First-principles data

With r²SCAN, we obtain for the 13 O atoms (those within 4 Å of the defect) at an O vacancy (charge 0; the missing O was bonded to 3 In; nearest metals In at 1.7 Å, In at 1.9 Å, In at 2.0 Å, Zn at 3.1 Å and Zn at 3.4 Å) in amorphous InGaZnO4 of low density (4.75 g/cm³) (remark: not checked against measurements; a learned potential made the glass) an initial-state contribution to the mean oxygen 1s binding-energy shift from the same atoms in the absence of the defect of 0.05 eV. Calculations on an O vacancy in amorphous In-Zn oxide (In:Zn = 2:1) (168-atom sample no. 1, Fermi level at the conduction band minimum, against ½O2) with HSE06 (relaxed in HSE06) (remark: a learned potential made the glass; not checked against measurements) yield an E_f + Em (lowest formation energy, long-range migration barrier), q = +2 of 2.30 eV. With binary-encounter-Bethe (BEB) theory on Hartree-Fock orbitals with an ωB97M-V threshold, we obtain for gaseous ScBr (name: scandium monobromide) (remark: not checked against measurements; Hartree-Fock's electronic state may differ from DFT's; a ground state's spin is unsure) an electron-impact ionization rate constant (Maxwellian EEDF, Te = 2 eV) of 1.6e-15 m³/s, an electron-impact ionization rate constant (Maxwellian EEDF, Te = 3 eV) of 7.2e-15 m³/s, an electron-impact ionization rate constant (Maxwellian EEDF, Te = 5 eV) of 2.9e-14 m³/s and an electron-impact ionization rate constant (Maxwellian EEDF, Te = 10 eV) of 9.9e-14 m³/s. Calculations on hexagonal 2H-MoSe2 (P63/mmc) with Mo sites 3.12% occupied by Re (5.0×10²⁰ dopants/cm³) (bulk layered structure, periodically repeated neutral impurities, r2SCAN+rVV10 lattice of the pure host, spin-orbit coupling not included) with r2SCAN on r2SCAN+rVV10 geometries (remark: not checked against measurements; one dopant per cell can't show mixed charge states) yield a number of conduction-band electrons per donor of 1. Calculations on a single interstitial Si atom in a-W2N (atom relaxed after insertion at the largest voids, unweighted mean over sites) with PBEsol on r2SCAN geometries (remark: the same calculation in r2SCAN missed its lab check; a learned potential made the glass; the glass settled further at some sites; single hops understate the barrier to diffusion) yield an energy barrier of the most facile single hop of 1.19 eV and an E_sol at the saddle point of the easiest hop, referenced to bulk Si of 1.14 eV. Calculations on In,Nb co-doped antipolar orthorhombic Pbca Hf0.5Zr0.5O2 with 12.5% In and 12.5% Nb on the cation sites (0 GPa, Hf12Zr12In4Nb4O64 quasirandom supercell, single configuration) with r2SCAN+rVV10 yield an effective coordination number (ECN) of In of 6.8, an average bond length lav of In of 2.202 Å, an effective coordination number (ECN) of Hf of 6.8, an average bond length lav of Hf of 2.134 Å, an effective coordination number (ECN) of Zr of 6.8 and an average bond length lav of Zr of 2.145 Å. With ωB97M-V//ωB97X-D3(BJ), we obtain for gaseous SnCl3(NEt2) (name: trichloro(diethylamido)tin) (remark: not checked against measurements; the ion is at best metastable) an adiabatic ionization potential of 8.12 eV. With r2SCAN on r2SCAN+rVV10 geometries, we obtain for a Mo atom (in F5Mo; bonded to 5 F, and to 2 O of the surface) of the adsorbed product of the step MoF6 → MoF5* + F* on bare m-HfO2(-111) surface (areal coverage of 0.76 per square nanometer) (remark: the product may have lower forms; less sure, as electrons probably drifted into a level that the hole pulls down) a Bader atomic charge q(Mo) in the core-hole final state, hole charge counted of 2.65 e and a Bader electrons gained by the adsorbate upon core-hole creation (overestimates the charge transfer) of 0.81. Calculations on the reaction Si-N + H2O → Si-OH + H-N of one molecule with one Si-N bond in amorphous Hf2Si2O5N2 network (one 1.69 Å bond picked for low TS energy, with 3 O and 1 N on the attacked Si and 1 Si and 3 Hf on the leaving N, whose other bonds make 95°, 97° and 138° with the reacting bond) with transition-state theory on r2SCAN+rVV10 (remark: not checked against measurements; a learned potential made the glass; other bonds change too; may be several orders of magnitude too high; the search is unsure in glasses with a metal; includes the molecule's move from another atom, where it may react more easily; the attacked bond doesn't fully break; no tunnelling or back reaction) yield a log10 of the reaction rate constant k in s⁻¹ at 25 °C, starting from the molecular precursor state beside the bond of 1.0. Calculations on the gas-phase reaction SiI2(CH3)2 → SiI2CH2 + CH4 with RPBE//PBE0-D3(BJ) (remark: the same calculation in ωB97M-V missed its lab check on main-group barriers) yield a transition-state enthalpy relative to reactants at 298 K, one step of 347.9 kJ mol⁻¹. With transition-state theory on HSE06-D3(BJ)//r2SCAN+rVV10, we obtain for the etch step (*O)2Si(CH3)2 + HF(g) + NH3(g) → (*O)2SiF(CH3) + CH4(g) + NH3(g) (HF replacing CH3, with NH3 as the proton's relay) on non-crystalline SiO2 carrying 4.1 Si-CH3 moieties per nm² (Si site with initial bond lengths Si-O 1.64, 1.65 Å and Si-C 1.84, 1.85 Å, breaking the 1.84 Å bond, 1.45 nm² cell) (remark: r2SCAN+rVV10 missed its lab check on barriers; a higher saddle may lie on the way; may include the release of crowding strain; one patch of a glass that a learned potential made; one site of one small amorphous model) a log₁₀[k(25 °C)/s⁻¹] for reaction from the adsorbed complex of -15.2, a log₁₀[k(250 °C)/s⁻¹] for reaction from the adsorbed complex of -4.0 and a log₁₀[k(600 °C)/s⁻¹] for reaction from the adsorbed complex of 1.9. With r2SCAN-D4//ωB97X-D3(BJ), we obtain for the gas-phase ligand exchange WOCl4 + SiH2Cl2 → WH(O)Cl3 + SiHCl3 (remark: not checked against measurements) a singlet TS enthalpy relative to isolated reactants (T = 298 K) of 74.1 kJ mol⁻¹. With RPBE, we obtain for the B impurity at a coherent Rh(111)–Ru(0001) interface (areal solute density 1/0.75 nm⁻², commensurate 1:1 surface cells, θ = 0°, ε(Ru) = -0.6%, -0.6%) (remark: the same calculation in r2SCAN missed its lab check; an idealized interface, with no sites tried inside the Ru; the conductor would break within itself first) a ΔW_sep per solute atom (Rice-Wang), solute on the Ru fracture surface, negative for embrittlement of 0.31 eV. Calculations on yttrium-doped wurtzite AlN (16.7% of cation sites) ((0001) growth plane, -3% biaxial strain, disorder represented by a single quasi-random Al40Y8N48 supercell) with PBEsol (remark: the same calculation in r2SCAN+rVV10 missed its lab check) yield a thickness-extensional coupling factor squared, k_t² of 4.3 %. Calculations on the reaction InCH3(g) → InCH3* (adsorption of a growth species) on H-covered AlN(0001)-2×2 with N adatoms (1.00 nm² cell) with RPBE//r2SCAN+rVV10 (remark: not checked against measurements; a bond of the slab itself opens) yield an energy of the adsorbed system relative to the separated surface and adsorbate of -0.70 eV. Calculations on the gas-phase ion-pair formation e⁻ + B(OEt) → B⁻ + OEt⁺ (rearranged) + e⁻ with ωB97M-V//ωB97X-D3(BJ) (remark: not checked against measurements) yield a 0 K thermochemical limit for the reaction of 12.24 eV. With transition-state theory on optB88-vdW//r2SCAN+rVV10, we obtain for bis(cyclopentadienyl)ruthenium adsorbed on a full inhibitor layer of acetylacetone (enol) (bound by Hacac → C5H7O2* + ½ H2; 2.5 per nm²), less one molecule per cell, on bare Ru(0001) surface (supercell area of 1.57 nm²) (remark: not checked against measurements; with estimated vibrations) a kB T² d ln k_des/dT for molecular desorption at 250 °C of 0.76 eV, a log10(k_des/s⁻¹) for molecular desorption at 150 °C of 7.2, a log10(k_des/s⁻¹) for molecular desorption at 250 °C of 9.0 and a log10(k_des/s⁻¹) for molecular desorption at 350 °C of 10.1. With r²SCAN, we obtain for B diffusing interstitially in ruthenium monosilicide (Pm-3m) (B surrounded by 3 Si and 2 Ru at the rate-determining saddle point for three-dimensional diffusion) a ħω of B (softer of two modes perpendicular to the path, fixed host) of 88 meV and a higher vibrational energy ħω of B perpendicular to the migration path (host atoms fixed) of 106 meV. Calculations on an O atom (bonded to 4 In; 2.27 Å from the defect) at interstitial H (charge -1; as a hydroxyl; nearest metals In at 2.4 Å, In at 2.5 Å, In at 2.5 Å, In at 2.6 Å and In at 3.1 Å) in amorphous In-Ga-Zn-O (In:Ga:Zn = 10:1:1) with r²SCAN (remark: not checked against measurements; a learned potential made the glass; it may ionize in a larger cell; metals trap two of the electrons, and in HSE06 such forms are almost never as stable as charge +1; includes a lasting rearrangement of the glass; without the cell's charged background, about 0.2 eV higher per unit of positive charge; with the core hole its sign may differ) yield an initial-state O 1s binding energy relative to the average for oxygen in the defect-free film of 0.30 eV and a defect-induced initial-state shift in the O 1s binding energy of the same atom of 0.17 eV. With HISS, we obtain for an Au interstitial (Au_i) in 4H-silicon carbide (M_tot = 1 μ_B at q = 0, M_tot = 0 μ_B at q = -1, metastable state at q = 0) (remark: one charge is never the lowest (negative U)) a mass-weighted structural difference ΔQ = (Σ mi ΔR_i²)^½ between charge states 0 and -1 of 1.54 amu^½ Å and a ΔR_max between charge states 0 and -1 of 0.12 Å. With a collision-limit estimate on PBE0-D3(BJ), we obtain for the gas-phase reaction ZnMe(NC4H8) → ZnMe + NC4H8 (NC4H8: pyrrolidino) (remark: not checked against measurements) an upper-limit estimate of log10(k∞ / s⁻¹) at T = 200 °C of -11.3, an upper-limit estimate of log10(k∞ / s⁻¹) at T = 300 °C of -6.1 and an upper-limit estimate of log10(k∞ / s⁻¹) at T = 400 °C of -2.4. With rev-vdW-DF2, we obtain for the reaction Rh(hfac)(CO)2* + O* → Rh(hfac)(CO)* + CO2* on Rh(111) (hfac: hexafluoroacetylacetonate) (remark: this method puts whole depositions too far uphill) a reaction energy with each species adsorbed separately of 1.03 eV. Calculations on the gas-phase abstraction Nb((CH3)3CN)(N(CH3)2)3 + H → Nb(CH3C(CH2)(CH3)N)(N(CH3)2)3 + H2 with PBE0-D3(BJ)//ωB97X-D3(BJ) (remark: the same calculation in ωB97M-V missed its lab check on transition metals' reaction enthalpies) yield a 298 K reaction enthalpy of 2.2 kJ mol⁻¹. Calculations on the reaction MoO2Cl2 → MoO2Cl* + Cl* at a full inhibitor layer of butylamine (bound by BuNH2 → C4H10N* + ½ H2; 5.9 per nm²), less one molecule per cell, on bare Mo(110) surface (supercell area of 1.54 nm²) with rev-vdW-DF2//r2SCAN+rVV10 (remark: not checked against measurements; from a constrained structure, not a true saddle; the inhibitors move aside, over an unknown barrier; the top may be a constrained point on the way into the layer) yield a transition-state energy relative to the separated reactants of 0.53 eV. Calculations on interstitial C near the interface of SiO2 with the polar 4H-SiC faces, (0001) and (000-1) (0.7 Å into the 4H-SiC from interface 2, the C face, (000-1), of 4H-SiC against SiO2, bonded to 1 C + 3 Si at charge +2, bonded to 1 C + 1 H + 2 Si at charge -2) with TASK (remark: one site in one model; shallow levels aren't counted; the defect moves or rebonds away from this site; its depth differs with its charge) yield an equilibrium defect charge at EF − EV = 0, referenced to the 4H-SiC valence band of 2 e and a stable charge q for a Fermi energy at the 4H-SiC conduction-band edge of -1 e. Calculations on the band of the bend of SH bonded to Ge (one mode per cell) at the reacting site after the step H2S(g) → SH* + H* (at two bonded surface atoms (bare Ge and bare Ge)) on H/Ge(110) (H-capped everywhere but the reacting site) (simulation cell of 1.4 nm²) with r2SCAN+rVV10 (remark: not checked against measurements; this method's intensities are noisy on Si and Ge, and weak ones by twofold or more; the product may have lower forms) yield an infrared band strength per cell for out-of-plane polarisation of 0.1 km/mol. With PBEsol + non-self-consistent spin-orbit coupling on rescaled r2SCAN geometries, we obtain for a free-standing 0.99 nm diameter [111] nanowire of Au (Fm-3m) (31 atoms per repeat) a N(EF) of 0.462 states/(eV atom). With PBE0-D3(BJ)/SMD//B3LYP-D4 with no outer waters, we obtain for the aqueous conversion of [MoO2(C2H3O3)(OH)(H2O)] (distorted octahedral, singlet, ligand bound by 1 alcohol OH and 1 carboxyl O, protonated at coordinated alcohol O) to [MoO2(C2H2O3)(H2O)2] (octahedral, singlet, ligand bound by 1 alcohol O and 1 carboxyl O) (balanced by liquid water; ligand, in any protonation state: glycolate) (remark: not checked against measurements) a standard Gibbs energy change at 25 °C of 7.5 kJ mol⁻¹. Calculations on gaseous InH2Et (name: ethyldihydridoindium) with ωB97X-D3(BJ) yield a centre-to-ligand In–H distance of 1.727 Å, a centre-to-ligand In–C distance of 2.152 Å, a θ_min(C–In–H) of 119 °, a maximum bond angle θ(C-In-H) of 121 ° and a θ(H–In–H) of 119 °. With harmonic transition-state theory on RPBE//rev-vdW-DF2, we obtain for SiI2OCH(CH3)2(ads) → CH3CH(CH3)O(ads) + SiI2(ads) on C49-TiSi2(021) (Si termination, a < c < b) (remark: an adsorbate has partly split) a common logarithm of the rate constant of the back reaction in s⁻¹ per site, at 300 °C and unit coverages of 5.7. With HISS, we obtain for O-vacancy defect in an a-In-Ga-O film composition of In:Ga = 2:1 (atomic) (EF at CBM, ½O2 as reference state, 180-atom structure no. 2) (remark: a learned potential made the glass; not checked against measurements) a lowest defect formation energy over all sites, charge state +2 of 2.49 eV and a lowest defect formation energy over all sites, charge state 0 of 3.12 eV. With r2SCAN+rVV10//rev-vdW-DF2, we obtain for atomic I adsorbed on Si-terminated PtSi(011) (axes b < a < c) precovered with 6.3 Cl per nm² (1.58 nm² cell) (remark: the same calculation in rev-vdW-DF2 missed its lab check on clean surfaces; the surface itself rearranges) an Ead (negative = bound) of -1.55 eV and an adsorption energy penalty vs. the clean surface (positive = weaker binding) of 1.34 eV.